fluorinated (1̄11) surface of monoclinic HfO₂ with 18.3 F atoms per nm², surface Hf atom (bonded to 3 O and 4 F, and to O of the adsorbate; 2.1 Å below the adsorbate-free surface's top heavy atom) beside intact adsorbed CoCp(CO)2, θ = 0.76 nm⁻² by PBEsol ΔSCF on r2SCAN+rVV10 geometries (remark: its lab check passed, but had no case like this; the surface is metastable, as it has a lower form; its calibration, in a metal, may not carry over; a bond of the surface opens; less sure, as electrons probably drifted into a level that the hole pulls down; less sure for a transition metal in a compound) → BE(Hf 4f7/2) relative to E_vac of the surface prior to adsorption (single-line experimental calibration) 23.95 eV